Calculated properties

We ran HSE06 on CaCo7F16 in I422 and found that its largest local moment is 2.73 μ_B, its saturation magnetization is 0.13 T and its E(lowest non-FM order) − E(FM) is -11 meV per magnetic atom. When CsCl-type ZrCo is calculated with r2SCAN, the largest local moment is 1.50 μ_B, the saturation magnetization is 0.35 T, the magnitude of the spin polarisation of the Fermi-level density of states is 56 % and the E(lowest non-FM order) − E(FM) is 16.9 meV per magnetic atom. When ThCoGe2 in Cmcm is calculated with r2SCAN (remark: the magnetic order is undecided), the largest local moment is 1.06 μ_B, the saturation magnetization is 0.14 T, the magnitude of the spin polarisation of the Fermi-level density of states is 24 % and the E(lowest non-FM order) − E(FM) is 1 meV per magnetic atom. We ran r2SCAN+rVV10 on Eu4As2O in I4/mmm, #139 and found that its largest local moment is 6.81 μ_B, its saturation magnetization is 1.86 T, its magnitude of the spin polarisation of the Fermi-level density of states is 97 % and its E(lowest non-FM order) − E(FM) is 11 meV per magnetic atom. We ran r2SCAN+rVV10 on K6FeSb5S12 in C2, #5 and found that its largest local moment is 3.63 μ_B, its saturation magnetization is 0.00 T and its E(lowest non-FM order) − E(FM) is -6 meV per magnetic atom. When CoCr3N4 in P4/mmm, #123 is calculated with r2SCAN, the largest local moment is 2.28 μ_B, the saturation magnetization is 0.00 T, the magnitude of the spin polarisation of the Fermi-level density of states is 0.00 % and the E(lowest non-FM order) − E(FM) is -84.2 meV per magnetic atom. We ran r2SCAN+rVV10 on GeNb4Se8 in R3m (remark: the magnetic order is undecided) and found that its largest local moment is 0.14 μ_B, its saturation magnetization is 0.00 T, its magnitude of the spin polarisation of the Fermi-level density of states is 35 % and its E(lowest non-FM order) − E(FM) is 2 meV per magnetic atom. We ran r2SCAN on Sm5Pt2In in I4/mcm (remark: 4f moments left out) and found that its largest local moment is 0.04 μ_B, its saturation magnetization is 0.03 T and its magnitude of the spin polarisation of the Fermi-level density of states is 3 %.